Formula & Symmetry & System & Functional & Remark & Result \\
\hline
ZrPtS2Se2 & - & sheet, +1.5% biaxial strain in its plane & PBEsol & doubtful & EA 4.8 eV \\
Ti2NbCN2 & P-3m1 & - & MACE-MPA-0 (machine-learned potential) & - & volume per atom 10 Å3/atom \\